First-principles data

* MnGeSb2 (I-42d), (101)-oriented surface: r²SCAN+rVV10 (remark: perhaps lowered by a distortion) specific surface energy 0.72 J/m^2
* LuScVFe3 (R3m), (20-25)-oriented surface: DFT (r2SCAN) specific surface energy 2.02 J/m^2
* ZrNb2MoAs4 (Pm), (10-1)-oriented surface: DFT (r2SCAN) specific surface energy 1.33 J/m^2
* Ir3B (R-3c), (0001)-oriented surface: DFT (r2SCAN) specific surface energy 2.02 J/m^2
* FeInO3 (Pnma), (120) surface: DFT (r2SCAN) specific surface energy 1.31 J/m^2
* Li2SrIn2Ge2 (R-3m), (01-15) surface: DFT (r2SCAN) specific surface energy 0.57 J/m^2
* TcAs4 (P-1), (-122)-oriented surface: DFT (r2SCAN) (remark: perhaps lowered by a distortion) specific surface energy 0.78 J/m^2
* PbSn2 (C2/m), (001)-oriented surface: DFT (r2SCAN) specific surface energy 0.55 J/m^2